[r2SCAN+D3(BJ)] monoclinic Sc₃BiSe₆ (Pm, no. 6): E_f = -1.55 eV atom⁻¹
[r2SCAN+SOC] tetragonal RuTi₂Mg₃ (P4/mmm, no. 123): mean density of states in a window of roughly ±0.2 eV centred on EF = 0.963 states/eV per atom
[MGGAC] Sc3InN4 (Cmmm): theoretical band gap = 1.43 eV
[r2SCAN+SOC] orthorhombic CdCs₂Br (Cmcm, no. 63): mean density of states in a window of roughly ±0.4 eV centred on EF = 0.410 states/eV per atom